First-principles data

According to r²SCAN+rVV10, a substrate-free HfO$_2$ film with a thickness of 8 cation layers, cut parallel to the (110) plane of the polar Pca21 crystal (polar axis: c, adsorbate: O as peroxide, atoms added per face per cell: 3, cell area: 36 Å²) (remark: not checked against measurements; the k-mesh can miss a band edge) has an ionisation energy (face with the higher vacuum level) of 7.24 eV, an ionisation energy (face with the lower vacuum level) of 6.79 eV, an electron affinity (face with the higher vacuum level) of 4.31 eV, an electron affinity (face with the lower vacuum level) of 3.86 eV and a calculated band gap (counting any surface states) of 2.93 eV. According to r2SCAN, an In atom (bonded to 6 O; to 5 O without the defect; 2.70 Å from the defect) at interstitial H (charge +1; as a hydroxyl; nearest metals Zn at 2.5 Å, Zn at 2.5 Å, Zn at 2.5 Å, In at 2.6 Å and In at 2.7 Å) in amorphous phase of In-Ga-Zn-O with 2:1:2 cation stoichiometry (remark: not checked against measurements; a learned potential made the glass; the structure isn't a minimum in HSE06; without the cell's charged background, about 0.2 eV higher per unit of positive charge; with the core hole its sign may differ) has an initial-state In 1s binding-energy shift (relative to its element's mean in the defect-free film) of 0.49 eV and an initial-state In 1s binding-energy shift (relative to the same atom without the defect) of 0.14 eV. At the r²SCAN+rVV10 level, the etch step *MoOCl + *Cl → MoOCl2(g) (the Mo is an adatom, and takes Cl from the terrace) on Mo(110) with 3.6 Cl per nm² on its terrace (1.12 nm² cell) (remark: the open-shell product is less sure) shows a zero-point correction to the reaction energy (to the separated products) of -0.04 eV. At the r²SCAN+rVV10 level, the etch step *WO2 + *F → WO2F(g) (the W is an adatom, and takes F from the terrace) on W(110) with a terrace F density of 8.0 per nm² (lateral cell area of 1.13 nm²) shows a W-F distance at the transition state (a bond that the reaction forms) of 2.94 Å, a W-F distance at the transition state (a bond that the reaction breaks, shorter of two) of 2.88 Å, a W-F distance at the transition state (a bond that the reaction breaks, longer of two) of 3.28 Å and a lower bound on the transition state's imaginary frequency of 159 cm-1. According to HSE06, C on Ge's site in rutile GeO2 (P42/mnm) (remark: the host's gap may be too narrow) has a transition level above valence band (+4/+3) of 0.44 eV, a transition level below conduction band (+4/+3) of 3.36 eV, a transition level above valence band (+1/0) of 0.72 eV and a transition level below conduction band (+1/0) of 3.08 eV. At the PBEsol + defect scattering theory level, a Cl-on-Al substitution in AlCu<sub>3</sub> (#59) (a < b setting) (remark: not checked against measurements) shows a residual resistivity in the dilute limit (averaged over directions) of 14.0 μΩ cm per at.%. At the r²SCAN-D4//ωB97X-D3(BJ) level, W–PF$_3$ bond cleavage in gas-phase W(PF$_3$) (remark: not checked against measurements; includes a large, rough spin-orbit shift; a ground state's spin is unsure) shows a bond dissociation energy at 0 K of 1.08 eV. According to HSE06, a hafnium vacancy (VHf) in ordered Hf$_{0.5}$Zr$_{0.5}$O$_2$ (Pc, #7) (polar orthorhombic phase, Hf and Zr in alternate (001) planes, charge -1, spin 1/2, about C1 symmetry, nucleus: Hf with 7 O at 2.08 to 2.29 Å, 2.98 Å from the atom with the most spin) (remark: the state is in doubt) has a net spin on the atom (in its Voronoi cell) of 0.008 electrons, a net s spin on the atom (in its PAW sphere) of 0.001 electrons, a net p spin on the atom (in its PAW sphere) of 0.002 electrons and a net d spin on the atom (in its PAW sphere) of 0.004 electrons. At the r²SCAN with semicore states level, an In atom (bonded to 6 O at 2.06 to 2.56 Å) in a-InGaZnO$_4$ at a low density of 4.75 g/cm³ (pristine, quenched model 1) (remark: such values missed their lab check, which had only other elements; a learned potential made the glass) shows a quadrupole coupling C_Q of ¹¹⁵In of 393 MHz. At the LDA level, a stack of α-In2Se3-type In2S3 (fourfold side up), α-In2Se3-type In2S3 (fourfold side down) and α-In2Se3-type In2S3 (fourfold side down) (bottom to top) in AcBbA BaAcB AbBcA stacking (stacking sequence read from the bottom up, capital letters denote anions) (remark: not checked against measurements) shows a lattice constant (fixed at the lone layer's) of 3.824 Å. At the DD-PBE0 + transition-state theory with r²SCAN prefactors level, interstitial H in amorphous In-Zn oxide (In:Zn = 2:1) (168-atom sample no. 8) (remark: a learned potential made the glass; the activation energy is too high, to judge by measurements; corrected for the glass's own relaxation) shows an activation energy of the defect's diffusivity (charge +1, 100 to 400 °C) of 1.26 eV and a log10 of the diffusivity's Arrhenius prefactor in cm²/s (charge +1, 100 to 400 °C) of -0.9. According to ωB97M-V/SMD//B3LYP-D4, the third transition state in the aqueous cleavage of the Si-O bond of Si(OH)3-OTi(OH)3 (a cluster model of a silicate of Ti) by water (helped by H3PO4) (3 further explicit waters, etchant at 1 mol/L, associative path; at this point: Si-O breaks and H transfer) has a Si-O Wiberg bond order (bond to the leaving group) of 0.41, an intrinsic atomic orbital charge on the central Si of 1.87 e and an intrinsic atomic orbital charge on the leaving O of -0.80 e.